First-principles data

When a film with its surfaces parallel to the (0001) planes of Fe2Co2Ge (film thickness ~12 Å, plane indexed on the ordered lattice) is calculated with GAM, the electron work function is 3.79 eV. We ran rev-vdW-DF2 on a (100)-oriented surface of tristrontium diarsenide (Sr3As2) [Immm] (9.1 Å slab) and found that its electron work function is 3.02 eV. We ran r2SCAN+D3(BJ) on a sheet of VPtS2Se2 [C2/m] (1 layer) and found that its electron work function is 5.68 eV. We ran DFT-PBEsol on a film with its surfaces parallel to the (110) planes of CaScAu4 (≈10 Å thick, Au → Pd substitution at the outermost Au sites) and found that its electron work function is 3.45 eV. We ran TASK on a (100)-oriented surface of Mg5Au3 [I4/mcm] (10.6 Å slab) and found that its electron work function is 3.66 eV. When a (100)-oriented surface of Ru2CoNiAl4 [I4/mmm] (6.2 Å slab) is calculated with DFT-HSE06, the electron work function is 4.75 eV. We ran SCAN+rVV10 on the (100) surface of In3SbTe2 [Immm] (6.5 Å film) and found that its electron work function is 4.46 eV. We ran DFT-r2SCAN on a (001)-oriented surface of ScZnIn2 [Cmcm] (7.4 Å slab) and found that its electron work function is 3.96 eV.